Simulation summary

Crystal, Case, Method, Remark, Result
Mo in place of one Si atom 1.9 Å below the Si-terminated TaSi2(10-12) surface, -, BEEF-vdW on rescaled rev-vdW-DF2 geometries, the same calculation in rev-vdW-DF2 missed its lab check on pure metals, "Mo_Si defect formation energy with chemical potentials from solid Mo and solid Si 1.82 eV; solute segregation energy (zero at the corresponding site 4.2 Å deep, negative where this site is more stable) -0.29 eV"
Cl in place of one Si atom in the top plane of the Si-terminated CoSi2(111) surface, -, rev-vdW-DF2, this method missed its lab check on pure metals; the thin clean slab is slightly more stable with its upper planes slid, "Cl_Si defect formation energy with chemical potentials fixed by gas-phase HCl minus ½ H2 for Cl and the elemental solid for Si 0.22 eV; solute segregation energy (zero at the corresponding site 6.1 Å deep, negative where this site is more stable) -2.77 eV"
Cu substituting for one Ru atom 0.8 Å beneath the stepped Ru(10-15) surface, -, r²SCAN+rVV10 on rescaled rev-vdW-DF2 geometries, the same calculation in rev-vdW-DF2 missed its lab check on pure metals, "Cu_Ru defect formation energy with chemical potentials from solid Cu and solid Ru 0.20 eV; solute segregation energy (zero at the corresponding site 3.9 Å deep, negative where this site is more stable) -0.63 eV"
As substituting for one Mo atom at a depth of 3.1 Å in Si-terminated tetragonal MoSi2(112), arsenic relaxes away from the ideal site, BEEF-vdW on rescaled rev-vdW-DF2 geometries, the same calculation in rev-vdW-DF2 missed its lab check on pure metals, "E_subst for As replacing Mo, with μ(As) = E(AsH3, gas) − (3/2)E(H2, gas) and μ(Mo) = E(solid Mo) per atom 3.46 eV; solute segregation energy (zero at the corresponding site 5.0 Å deep, negative where this site is more stable) -0.77 eV"